At the DD-PBE0 on HSE06 geometries level, the Va$_{\mathrm{Si}}$-Te$_{\mathrm{Si}}$ associate in c-Si (charge -1, spin 1/2, about Cs symmetry, nucleus: Si with 4 Si at 2.36 Å, 4.0 Å from the atom with the most spin, mean of 2 alike) shows a spin-up minus spin-down electron count in the atom's Voronoi cell of 0.014 electrons.